formula; space group; system; method; E_form [eV atom⁻¹]
GeS0.896Se0.104; Pnma; random alloy; r2SCAN+rVV10; -0.3
Mn3BrCl7; #156; -; r2SCAN+U+rVV10; -1.3
Sr3Fe3Nb0.4Sb0.6Si2O14; #150; random alloy; r2SCAN+U; -2.7
InSb0.756As0.244; #216; random alloy; r2SCAN+rVV10; -0.2
Ag1.917Cu1.083AsS4; #31; random alloy; r²SCAN; -0.2
Pd0.25Ni0.75Si; #62; random alloy; r²SCAN; -0.5
Fe0.5Mn0.5B4; Pnnm; random alloy; r²SCAN; -0.2
BaPdSi3; #107; -; r²SCAN; -0.5
Ag2CdSiTe4; #121; -; r2SCAN+rVV10; -0.2
Cu2Cd0.667Zn0.333GeSe4; #121; random alloy; r²SCAN; -0.4
SnSb0.267Te0.733; #225; random alloy; r2SCAN+rVV10; -0.2
Ga0.933Mn0.067Sb; F-43m; random alloy; r2SCAN+rVV10; -0.2
GeSe0.938Te0.062; Pnma; random alloy; r2SCAN+rVV10; -0.2
PdSiTe4; #12; -; r2SCAN+rVV10; -0.2
Ti2.25V0.75O5; #2; random alloy; r2SCAN+U; -3.1
schafarzikite-type MgSb2O4; -; -; r²SCAN; -1.9